Calculated properties

| Compound | Symmetry | Case | Theory | Remark | Result |
|---|---|---|---|---|---|
| aniline adsorbed on AlN(10-10), with one F on each top Al and one H on each top N | - | coverage 1.08 per nm², intact | r2SCAN+rVV10 | not checked against measurements | adsorbate binding energy E_b (more negative = stronger binding) -0.87 eV |
| the gas-phase abstraction ScBr3 + CH3 → ScBr2 + CH3Br | - | - | ωB97X-D3(BJ) | - | activation entropy at 298 K and 1 bar relative to the separated reactants on the doublet surface -120.5 J/(mol K); change in zero-point energy on going from the free reactants to the doublet transition state 12.0 kJ mol⁻¹ |
| zirconium orthosilicate (ZrSiO₄) | I4₁/amd | substitutional Zn impurity at the Si site (Zn_Si) | r²SCAN | this charge state isn't settled | Bader charge of the Zn atom in charge state 0 1.52 e |
| bixbyite indium sesquioxide | - | C–Sn complex (C_O–Sn_In), in its lowest form at each charge | r²SCAN | the pair may not be bound; the supercell may bias an open shell's anisotropy; not checked against measurements | min. slope of formation energy vs. (001) biaxial tensile strain across orientational variants of the defect, q = +2, E_F = VBM -135 meV/%; (dE_f/dε_∥)_max over orientations, (001) biaxial strain, tension positive, q = +2, E_F = E_VBM 54 meV/%; dE_f/dε for uniaxial stress ∥ [110] (ε > 0 in tension, q = +2, E_F = E_VBM, min. over orientations) -91 meV/%; max. dE_f/dε over orientations (uniaxial stress ∥ [110], tensile ε > 0, q = +2, E_F = E_VBM) 68 meV/% |
| the reaction CHCHCH* → C2H2* + CH* on Al-terminated Ni2Al3(10-11) | - | - | rev-vdW-DF2 | a much lower path may exist | transition-state C–C bond length for the bond being broken 1.85 Å; imaginary frequency of the transition state (magnitude, rigid slab) 228 cm^-1; net Bader charge on the adsorbate in the activated complex -3.61 e; ZPE difference between transition state and initial state -0.11 eV |
| amorphous indium gallium zinc oxide with an atomic ratio of In:Ga:Zn = 3:1:1 | - | O atom (bonded to 2 In and 2 Ga at 1.86 to 2.33 Å), defect-free, quenched sample 5 | LAK on r2SCAN geometries | such values missed their lab check; a learned potential made the glass | C_Q (e²qQ/h) of ¹⁷O -2.82 MHz |
| bare MgO(100) | - | surface Mg atom (bonded to 5 O, and to N of the adsorbate; 0.1 Å above the adsorbate-free surface's top heavy atom; one of 2 alike) beside intact adsorbed SiH2(NHtBu)2, coverage 0.71 per nm² | r2SCAN on r2SCAN+rVV10 geometries | - | Bader atomic charge q(Mg) in the electronic ground state 1.68 e; Bader atomic charge q(Mg) in the core-hole final state, hole charge counted 2.26 e |
| HCOOH* decomposition to COOH* + H* over Ir(111) in the presence of coadsorbed ethylcyclopentadienyl (EtCp) at 1.9 nm⁻² | - | 1.61 nm² cell | r2SCAN+rVV10//rev-vdW-DF2 | the same calculation in rev-vdW-DF2 missed its lab check on clean surfaces' barriers; any barrier to entering the layer is left out | saddle-point energy with respect to the gaseous reactant -0.28 eV |
| α-In₂Se₃-structured bilayer Al₂Se₃ with cation coordination 6-4-4-6 and site sequence AcBbA BcCaB from bottom to top | - | sites lettered from the bottom, anions in capitals | HSE06-D3(BJ) on r2SCAN+rVV10 geometries | not checked against measurements | electrostatic potential difference (vacuum above minus vacuum below) 6.4 mV |
| zinc blende ZnTe | - | Zn monovacancy (V_Zn), in its lowest form at each charge | HSE06 | the spin is unsure; not checked against measurements | ΔE^f (q = 0, hydrostatic, ΔV/V_0 = -1.5%) -3 meV; ΔE^f (q = 0, hydrostatic, ΔV/V_0 = +1.5%) -12 meV; E_f(ε) − E_f(0) for charge state q = 0, biaxial strain ε = -2% in the (001) plane, most favorable orientation -151 meV; E_f(ε) − E_f(0) for charge state q = 0, biaxial strain ε = +2% in the (001) plane, most favorable orientation -92 meV; change in defect formation energy at -1% strain under uniaxial stress along [110] for charge state 0, most favorable orientation -60 meV; change in defect formation energy at +1% strain under uniaxial stress along [110] for charge state 0, most favorable orientation -20 meV |
| F at the Σ13 (431)[-111] symmetric tilt grain boundary in fcc Cu | - | substituting for Cu, 1.02 solute atoms per nm² | r2SCAN + Landauer transport | this method missed its lab check on pure metals' clean boundaries; may not be converged | impurity-induced excess boundary resistance (resistance × area) 0.090 fΩ m²; area-normalized resistance 0.232 fΩ m²; average probability of electron reflection 21.1 %; Landauer conductance divided by cross-sectional area 0.9125 ×10¹⁵ S/m² |
| diffusion of the pair of substitutional Ta and a vacancy on Al sites along the Σ3 (112)[1-10] symmetric tilt grain boundary in L12 Al3Sc | - | - | PBEsol | not checked against measurements | defect formation energy at the boundary minus that of the same defect in bulk Al₃Sc -1.48 eV |
| hafnium zirconate (HfZrO₄) | Pc | Ga–vacancy complex (Ga_Hf–V_O), on the O site with 2 Hf + 1 Zr neighbours at a mean 2.11 Å, net spin 1 μB at charge -2 and 0 μB at charge -3 | HISS | it has rearranged away from the named sites; this method missed its lab check | (2−/3−) CTL above the VBM 5.93 eV; (2−/3−) CTL below the CBM 0.56 eV |
| diamond(100)-(2×1), with one H on each dimer atom | - | etch step (*C)2(*CH)CH + NF2(g) → (*C)2(*CH)C• + NHF2(g) (NF2• taking H), 1.01 nm² cell | HSE06-D3(BJ)//r2SCAN+rVV10 | this method missed its lab check on barriers; semilocal DFT tends to lower or remove radicals' barriers | activation energy from the adsorbed state 1.06 eV; transition-state energy minus the sum of the isolated reactant energies 0.96 eV; overall energy barrier (largest increase from any state to a subsequent one, including desorption) 1.43 eV |
| Si(100)-(2×1) with every dimer capped by one OH and one H, the OH groups aligned on one side of the row | - | C atom (in a molecule with no bond to the surface; bonded to H, C and N; one of 2 alike) of intact adsorbed 1,3-dimethylimidazol-2-ylidene, coverage 0.85 per nm² | HSE06 ΔSCF on r2SCAN+rVV10 geometries | not checked against measurements; the surface is metastable, as it has a lower form; at best metastable, as a reacted form is lower | core-level C 1s binding-energy shift (relative to C bonded to H, C and N in gaseous IMe) 0.34 eV |
| a-GaZnO (Ga:Zn = 1:2) | - | O atom (bonded to 3 Ga; 2.05 Å from the defect) at an O vacancy with one H 2.8 Å away (charge -1; as H on metal; the missing O was bonded to 3 Ga; the metals nearest to the vacant site are Ga at 1.5 Å, Ga at 1.6 Å, Ga at 2.5 Å, Zn at 3.3 Å and Zn at 3.7 Å) | HSE06 on r2SCAN geometries | such values missed their lab check; a learned potential made the glass; metals trap two of the electrons, and in HSE06 such forms are almost never as stable as charge +1 | C_Q (e²qQ/h) of ¹⁷O 5.88 MHz |